{"formula": "β-Si3N4(0001) with 6.0 OH and 6.0 NH per nm²", "case": "etch step (*N)2(*NH)Si(OH) + H2O(g) + H2O(g) → (*N)(*NH)Si(OH)2 + *NH + H2O(g) (H2O breaking the Si-N back bond (to *N), with a second H2O as the proton's relay), 1.50 nm² cell", "xc": "HSE06-D3(BJ)//r²SCAN+rVV10 with a ωB97M-V cluster correction", "remark": "not checked against measurements; the surface is metastable, as it has a lower form", "coadsorption energy E_coads of both reactant molecules (negative = bound) [eV]": -1.13, "E(separated products) − E(separated reactants) [eV]": 0.56, "energy of the adsorbed products relative to the separated reactants [eV]": 0.13}
{"formula": "amorphous SiO2 surface bearing 1.4 free OH groups per square nanometer", "case": "etch step (*O)SiF3 + HF(g) + NH3(g) → *OH + NH3(g) + SiF4(g) (HF breaking the last Si-O back bond, with NH3 as the proton's relay; once the site has reacted with 2 HF), reaction site: Si, initial bonds to F: 1.56, 1.57 and 1.58 Å, to O: 1.59 Å, bond broken: 1.59 Å, cell area: 1.45 nm²", "xc": "RPBE//r²SCAN+rVV10", "remark": "not checked against measurements; one patch of a glass that a learned potential made; one site of one small amorphous model; the surface is metastable, as it has a lower form", "coadsorption energy E_coads of both reactant molecules (negative = bound) [eV]": -0.73, "E(separated products) − E(separated reactants) [eV]": -0.35}